DFT results

Mg<sub>2</sub>Ca<sub>7</sub>Sb<sub>2</sub>Te<sub>6</sub> (R-3m)
functional: DFT-HSE06
theoretical minimum direct energy gap: 0.78 eV
theoretical band gap including spin-orbit coupling: 0.58 eV

TiLa<sub>4</sub>O<sub>4</sub>Se<sub>4</sub> (C2/m)
functional: DFT-HSE06
theoretical minimum direct energy gap: 1.51 eV
theoretical band gap including spin-orbit coupling: 1.42 eV
ρ<sub>calc</sub>: 5.72 g/cm³
energy relative to competing phases: 17 meV atom⁻¹

Pa<sub>3</sub>CsO<sub>2</sub>N<sub>4</sub> (P-3m1)
functional: DFT-HSE06
theoretical minimum direct energy gap: 2.19 eV

NbSmSr<sub>2</sub>O<sub>6</sub> (P2<sub>1</sub>/c)
functional: DFT-HSE06
remark: 4f levels left out
theoretical minimum direct energy gap: 4.91 eV
theoretical band gap including spin-orbit coupling: 4.79 eV